Compound & System & Theory & Remark & Result \\
\hline
alpha-gallium(III) nitride & N self-interstitial, q = -1, point group Cs & RPBE at r²SCAN's lattice & - & bond length N-N (at the defect) 1.446 Å \\
β-silicon nitride & N-on-Si antisite defect, q = -3, point group C1 & RPBE at r²SCAN's lattice & further local modes may be missing & bond length N-N (the shortest at the defect) 1.478 Å \\